Relaxed structures from a DFT study of an O vacancy near the interface of SiO2 on the polar faces of Al0.25Ga0.75N

They can include metastable forms and reference structures, such as a clean host or a free molecule. Learned potentials proposed many of the starting structures, and made any amorphous part.

A periodic cell (Al40Ga118H12N150O145Si66, charge +1, net moment 1 μB), relaxed in HSE06:
531
Lattice="11.0371 11.4701 0 -11.9201 11.4701 0 0.8757 -0.6175 24.9292" pbc="T T T"
N -9.178 8.848 0.442
N -3.015 7.164 0.494
N -3.345 18.664 0.508
N 5.415 7.851 0.616
N 4.59 10.928 0.573
N -6.866 11.098 0.597
N -2.112 4.129 0.698
N -6.078 7.936 0.68
N -2.513 15.602 0.66
N 5.776 16.332 0.738
N -5.677 16.401 0.738
N 2.849 17.166 0.705
N -0.263 17.899 0.702
N 3.228 5.786 0.764
N 0.113 6.394 0.779
N 2.168 8.775 0.813
N 7.779 10.301 0.847
N 1.441 11.759 0.818
N 0.604 14.811 0.808
N -1.122 1.125 0.939
N 1.015 3.388 0.873
N -0.733 9.541 0.912
N -3.718 10.307 0.874
N -10.046 11.893 0.884
N -1.522 12.566 0.916
N 6.748 13.324 0.855
N -4.69 13.379 0.851
N -1.158 21.036 0.85
N 3.683 14.102 0.958
N -7.789 14.198 0.965
Ga -7.389 9.316 1.211
Ga -3.481 5.39 1.257
Ga -1.228 7.688 1.277
Ga -4.287 8.497 1.318
Ga 7.226 8.486 1.298
Ga 4.07 9.21 1.282
Al -10.42 10.069 1.289
Ga 6.31 11.504 1.326
Ga 3.3 12.242 1.308
Ga -8.184 12.342 1.327
Ga -0.749 16.14 1.312
Ga -3.854 16.874 1.25
Ga 1.493 18.494 1.257
Ga -1.573 19.181 1.27
Ga 2.761 3.979 1.439
Ga -0.375 4.653 1.389
Al 4.995 6.163 1.409
Al 9.481 10.843 1.443
Ga -5.135 11.559 1.364
Al 0.184 13.067 1.425
Ga -2.881 13.838 1.389
Ga 8.53 13.831 1.411
Ga 2.353 15.413 1.41
Al 4.568 17.632 1.36
Al 0.575 1.646 1.479
Ga 1.808 6.973 1.493
Al 0.99 10.049 1.498
Al -2.012 10.835 1.452
Ga 5.45 14.61 1.497
Ga -5.997 14.654 1.48
N -3.46 5.435 3.245
N 7.145 8.459 3.24
N -7.377 9.23 3.213
N -3.881 16.91 3.226
N 1.533 18.477 3.244
N -1.635 19.183 3.227
N 0.66 21.451 3.202
N 0.614 1.636 3.335
N -0.336 4.666 3.323
N 4.989 6.2 3.294
N -1.226 7.704 3.253
N -4.333 8.475 3.264
N 4.097 9.179 3.262
N 1.067 9.981 3.347
N -2.049 10.784 3.324
N 9.435 10.779 3.311
N 6.31 11.53 3.284
N -5.154 11.561 3.305
N -8.2 12.331 3.291
N 3.274 12.287 3.282
N 0.198 13.091 3.294
N -2.938 13.861 3.331
N 8.509 13.853 3.349
N 2.364 15.451 3.343
N -0.745 16.145 3.26
N 4.558 17.68 3.264
N 2.795 3.997 3.369
N 1.931 6.974 3.401
N -6.005 14.677 3.392
N 5.456 14.656 3.406
Ga -2.119 4.185 3.942
Ga -2.995 7.206 3.914
Al -6.069 7.98 3.863
Al 5.423 7.963 3.898
Ga -0.744 9.484 3.928
Ga -3.836 10.268 3.923
Ga 7.648 10.258 3.906
Ga -6.913 11.02 3.92
Ga 4.565 10.992 3.932
Ga -9.974 11.794 3.883
Ga 1.505 11.803 3.933
Ga -1.59 12.582 3.925
Ga 9.867 12.581 3.932
Ga -7.795 14.126 3.946
Ga 3.672 14.102 3.937
Ga 0.588 14.89 3.929
Ga -2.519 15.665 3.912
Al -5.595 16.436 3.926
Al 5.861 16.431 3.917
Al 2.817 17.206 3.896
Ga -0.267 17.934 3.87
Ga -3.401 18.682 3.89
Al 1.942 20.223 3.878
Ga -1.135 20.967 3.869
Ga 1.018 3.423 3.969
Al 3.255 5.724 3.971
Ga 0.108 6.45 3.956
Al 2.369 8.739 3.959
Ga -4.705 13.342 3.963
Ga 6.747 13.316 3.964
N -6.073 8.017 5.773
N 5.415 8.008 5.795
N -9.985 11.804 5.823
N -5.593 16.435 5.815
N 5.873 16.431 5.81
N 2.787 17.213 5.797
N -0.255 17.908 5.839
N -3.398 18.706 5.837
N 1.959 20.2 5.802
N -1.147 20.975 5.808
N 0.99 3.435 5.892
N -2.053 4.199 5.881
N 3.235 5.739 5.854
N 0.162 6.436 5.904
N -2.972 7.234 5.861
N 2.399 8.725 5.862
N -0.725 9.498 5.856
N -3.865 10.301 5.876
N 7.616 10.294 5.861
N -6.885 11.003 5.881
N 4.59 10.991 5.89
N 1.491 11.807 5.858
N -1.601 12.574 5.859
N 9.869 12.572 5.862
N -4.729 13.305 5.895
N 6.738 13.291 5.897
N -7.805 14.115 5.882
N 3.664 14.102 5.875
N 0.549 14.901 5.86
N -2.478 15.675 5.856
Al -7.341 9.247 6.445
Ga 9.425 10.77 6.441
Ga 2.334 15.418 6.445
Al -0.737 16.155 6.445
Al 1.486 18.442 6.412
Ga -1.615 19.202 6.449
Ga 0.614 21.493 6.449
Ga 0.609 1.61 6.474
Ga 2.778 3.94 6.477
Al -0.312 4.676 6.478
Ga -3.415 5.451 6.525
Ga 5.016 6.231 6.525
Al 1.918 6.963 6.454
Ga -1.201 7.732 6.497
Ga -4.318 8.5 6.503
Ga 7.177 8.494 6.499
Al 4.143 9.239 6.472
Ga 1.042 10.023 6.478
Ga -2.062 10.779 6.466
Al 6.318 11.541 6.482
Al -5.16 11.553 6.482
Ga -8.223 12.306 6.477
Ga 3.257 12.301 6.493
Ga 0.166 13.091 6.485
Ga -2.938 13.86 6.453
Ga 8.528 13.852 6.458
Ga -6.023 14.649 6.492
Ga 5.446 14.645 6.481
Ga -3.837 16.923 6.513
Ga 4.562 17.708 6.496
N 1.925 6.946 8.348
N -0.738 16.127 8.326
N 1.488 18.422 8.312
N 0.644 1.568 8.412
N 2.809 3.906 8.404
N -0.303 4.652 8.353
N -1.213 7.763 8.431
N -7.303 9.224 8.357
N 4.179 9.22 8.376
N 1.058 10.083 8.433
N -2.047 10.763 8.395
N 9.436 10.758 8.372
N -5.161 11.573 8.375
N 6.315 11.566 8.373
N -8.249 12.349 8.429
N 3.228 12.345 8.441
N 0.201 13.043 8.42
N -2.944 13.849 8.369
N 8.531 13.845 8.372
N -6.056 14.691 8.443
N 5.419 14.691 8.433
N 2.364 15.381 8.378
N -1.644 19.23 8.392
N 0.623 21.553 8.41
N -3.449 5.436 8.472
N 5.063 6.235 8.507
N -4.351 8.477 8.463
N 7.135 8.47 8.457
N -3.884 16.903 8.461
N 4.615 17.709 8.487
Ga 2.377 8.751 8.921
Al -7.802 14.138 8.946
Al 3.67 14.142 8.933
Ga -0.323 17.923 8.926
Ga 1.939 20.22 8.904
Ga 1.028 3.38 9.042
Ga -2.072 4.154 9.025
Ga 3.278 5.672 9.044
Ga 0.108 6.451 8.95
Ga -3.827 10.277 9.008
Ga 7.659 10.273 8.991
Ga -6.916 11.033 9.016
Ga 4.561 11.029 9.024
Al -9.969 11.829 9.03
Al 1.504 11.828 9.046
Ga -1.617 12.567 8.979
Ga 9.863 12.561 8.966
Ga -4.712 13.373 9.023
Ga 6.762 13.371 9.012
Ga 0.589 14.855 9.036
Ga -2.503 15.627 9.016
Ga 2.833 17.145 9.023
Ga -2.977 7.233 9.115
Al -6.06 8 9.149
Ga -0.709 9.532 9.093
Al -5.596 16.412 9.143
Al 5.874 16.416 9.132
Ga -3.403 18.697 9.096
Ga -1.147 20.997 9.061
Al 5.425 7.998 9.156
N 2.358 8.677 10.847
N -7.831 14.184 10.783
N 3.64 14.192 10.767
N -0.287 17.95 10.846
N 1.916 20.149 10.84
N -2.048 4.099 10.934
N 0.15 6.481 10.867
N -3.787 10.288 10.923
N 7.696 10.286 10.901
N -1.624 12.581 10.877
N 9.86 12.579 10.866
N -2.485 15.569 10.925
N 0.993 3.304 10.981
N 3.206 5.715 11.024
N -2.951 7.24 11.049
N -6.945 11.015 11.002
N 4.527 11.016 11.013
N -9.934 11.846 10.977
N 1.539 11.845 10.99
N -4.663 13.379 10.967
N 6.814 13.38 10.953
N 0.55 14.773 10.978
N 2.761 17.186 11.006
N -3.382 18.701 11.032
N -6.137 8.072 11.136
N 5.346 8.075 11.139
N -0.654 9.575 11.086
N -5.603 16.396 11.102
N 5.874 16.402 11.09
N -1.097 21.04 11.056
Al 1.872 6.943 11.17
Al 1.432 18.414 11.165
Ga 3.342 12.459 11.445
Al 0.55 1.535 11.539
Ga -0.282 4.666 11.526
Ga -10.309 10.039 11.53
Ga 9.435 10.826 11.53
Ga -5.127 11.58 11.52
Ga 6.353 11.581 11.496
Ga -8.128 12.45 11.459
Al 8.58 13.83 11.542
Ga -0.722 16.138 11.517
Al -7.536 9.326 11.647
Al 3.937 9.324 11.649
Ga 1.175 10.036 11.584
Ga -2.049 10.828 11.551
Al 0.103 13.003 11.551
Al -2.897 13.834 11.551
Ga -6.095 14.545 11.585
Ga 5.383 14.556 11.56
Ga 2.305 15.357 11.649
Ga 2.748 3.883 11.654
Ga -3.318 5.406 11.667
Ga -1.153 7.732 11.742
Ga -4.264 8.54 11.688
Ga 7.225 8.534 11.662
Ga -3.754 16.871 11.666
Ga -1.588 19.199 11.726
Ga 4.977 6.215 11.803
Ga 4.53 17.683 11.796
O -6.807 13.489 13.045
O 4.678 13.532 13.022
O -8.746 9.718 13.092
O 2.638 9.704 13.095
O 0.257 0.959 13.157
H 2.803 3.771 13.177
O -0.207 12.409 13.164
O -2.599 13.607 13.242
O 8.883 13.602 13.231
H 2.356 15.252 13.173
O -0.525 16.631 13.245
H -1.367 19.317 13.243
O -0.07 5.16 13.253
H -0.944 7.849 13.26
O -4.992 11.395 13.288
O 6.53 11.39 13.257
O -2.754 5.298 13.375
O 7.582 8.91 13.416
O -3.208 16.729 13.378
O -3.954 8.922 13.454
O 4.999 6.095 13.632
O 4.536 17.521 13.622
O -2.401 11.048 13.724
O 9.12 11.043 13.691
Si -1.617 12.555 13.95
Si 9.881 12.563 13.934
Si -3.984 10.414 14.038
Si 7.545 10.402 13.991
Si -1.368 5.264 14.186
Si -1.819 16.714 14.187
Si 4.819 13.83 14.618
O 3.348 7.762 14.715
Si -8.455 9.279 14.675
Si 3.019 9.329 14.682
Si -6.692 13.767 14.652
O 2.86 19.173 14.662
O 4.381 10.174 14.788
O -5.52 14.903 14.813
O 5.974 14.984 14.76
Si 4.177 6.39 14.984
O -7.097 10.069 14.966
Si 3.719 17.831 14.975
O -8.165 14.217 15.143
O -1.298 4.013 15.198
O 3.018 5.268 15.22
O -1.342 6.566 15.186
O 3.344 14.213 15.162
O -1.718 15.475 15.213
O -1.816 18.02 15.18
O 2.578 16.706 15.268
O -0.819 1.474 15.465
O 6.953 10.47 15.501
O 5.303 12.572 15.481
O -1.267 12.935 15.479
O -4.553 10.489 15.562
O -6.298 12.507 15.57
O 1.182 3.261 15.655
Si 5.422 10.993 15.717
O 0.756 14.694 15.688
Si 2.708 3.785 15.794
O -9.628 9.548 15.755
O 1.911 9.606 15.828
Si 2.283 15.222 15.842
O -3.686 5.625 15.909
Si -6.092 10.941 15.874
O -4.147 17.047 15.921
Si -0.38 2.969 15.981
Si -0.812 14.423 16
Si -4.773 15.537 16.107
Si 6.724 15.583 16.07
O -6.402 6.577 16.337
Si -2.488 6.694 16.299
Si -2.963 18.134 16.293
O 5.089 6.556 16.355
O -2.8 8.288 16.532
O 8.612 8.253 16.506
O -0.544 9.707 16.646
O -1.025 21.089 16.61
O 7.736 14.506 16.723
O -3.743 14.478 16.758
Si 0.507 20.841 17.099
Si 0.98 9.445 17.164
O 4.905 10.677 17.192
O -5.948 15.73 17.21
O 5.536 15.751 17.163
Si 9.45 9.384 17.32
O 2.991 3.836 17.363
Si -1.982 9.425 17.362
O -6.545 10.615 17.385
O 2.555 15.255 17.416
O -0.812 3.081 17.549
O -2.87 10.755 17.65
O 8.614 10.75 17.589
O -1.25 14.536 17.567
Si 5.622 5.761 17.698
Si 5.18 17.243 17.671
O -1.977 6.205 17.756
O -2.435 17.675 17.756
O 1.074 7.984 17.91
O 0.652 19.389 17.851
Si -2.364 2.986 18.053
Si -2.798 14.445 18.082
O -10.073 10.512 18.172
O 1.43 10.579 18.248
O -4.531 6.293 18.5
O 6.947 6.273 18.544
Si 3.12 4.654 18.721
O 4.4 5.652 18.744
Si 4.938 11.134 18.724
O 3.981 17.109 18.734
O 8.507 13.07 18.843
Si 2.722 16.087 18.767
O -2.08 20.375 18.823
O 1.814 5.579 18.938
Si -3.022 5.787 18.921
O -1.557 8.952 18.857
Si -6.518 11.098 18.923
Si 8.033 11.541 18.901
O -2.974 13.074 18.893
Si -3.449 17.253 18.944
Si -3.419 11.538 18.98
O 4.044 12.464 18.972
O 1.427 17.034 18.985
O -2.857 4.176 19.052
O 6.453 11.512 19.065
O -7.417 12.443 19.099
O -3.285 15.644 19.074
O -4.995 11.48 19.208
Si 0.989 18.567 19.229
Si 1.379 7.101 19.26
O 4.444 9.804 19.502
Si -10.289 11.102 19.671
O 2.029 1.191 19.788
O 3.343 3.467 19.786
Si 1.286 11.105 19.789
O -7.007 9.856 19.866
O 2.973 14.925 19.852
O 2.214 19.349 19.937
O 2.633 7.817 19.987
O 1.705 12.652 19.994
Si -8.432 13.348 19.994
Si 3.186 13.337 20.048
Si 9.911 9.855 20.139
O 11.14 10.889 20.105
Si -1.493 9.86 20.204
O 8.605 10.782 20.221
O -0.284 18.436 20.242
O -2.552 6.495 20.289
O 0.119 6.927 20.294
O -2.783 10.81 20.281
O -0.233 10.857 20.253
O -2.942 17.94 20.32
Si 3.399 9.141 20.547
Si -8.229 9.174 20.689
O -9.385 10.304 20.75
O 2.239 10.258 20.781
Si -1.665 18.638 21.033
Si -1.288 7.141 21.063
O -1.457 8.727 21.336
O -1.885 20.221 21.295
O 4.014 13.269 21.429
O -7.861 13.31 21.495
O 5.282 11.062 22.137
O -7.871 8.727 22.218
O -5.926 11.601 22.223
O -1.395 6.477 22.577
Si 4.857 12.546 22.581
Si -6.83 12.85 22.608
O -1.64 18.018 22.576
O 6.045 8.312 23.011
O -5.425 8.711 23.206
O 4.897 15.628 23.233
O 1.135 18.794 23.249
O -0.022 4.263 23.304
O 1.177 11.854 23.338
O 6.056 13.362 23.306
O -6.026 14.1 23.28
O -3.133 15.329 23.297
O -0.453 15.769 23.287
O 2.313 16.173 23.332
O -1.313 1.916 23.39
O -2.716 4.125 23.4
O 2.736 4.71 23.358
O 5.552 5.42 23.431
O -4.122 6.273 23.379
O -1.51 13.323 23.363
O -4.218 17.635 23.4
O 1.533 0.897 23.53
O 1.353 7.403 23.494
O 2.814 9.647 23.541
Ga 5.943 10.083 23.482
Ga -5.459 10.469 23.54
O 4.231 18.081 23.522
Si 2.262 19.874 23.547
O 3.894 7.061 23.617
O -2.835 8.316 23.588
O 8.728 8.339 23.56
O 10.285 10.389 23.616
O 7.632 10.767 23.57
O -3.689 10.922 23.611
Ga 1.11 5.573 23.741
Si -2.56 6.734 23.676
O -9.481 9.884 23.688
O -1.136 10.238 23.691
O 3.714 12.176 23.748
Ga 6.561 15.145 23.704
Ga -4.876 15.49 23.726
Ga 0.757 17.05 23.666
Si -2.753 18.289 23.706
Si -1.303 3.456 23.814
Si 6.302 6.965 23.777
Si -5.352 7.276 23.829
O -7.811 12.151 23.76
Si -1.668 14.857 23.767
Si 3.766 16.543 23.831
Ga -0.211 0.612 23.892
Ga -0.54 11.929 23.864
Si 3.981 5.459 23.958
Si 2.702 8.101 24
Si -2.631 9.826 24.039
Si 8.84 9.861 24.014
Si 2.458 11.194 23.979
Si -9.221 11.431 24.061
H 1.531 14.221 24.715
H 1.904 2.75 24.779
H 0.105 9.003 24.82
H -3.797 12.713 24.759
H 7.568 12.696 24.76
H -0.327 20.503 24.76
H 4.623 13.512 24.874
H -6.834 13.666 24.882
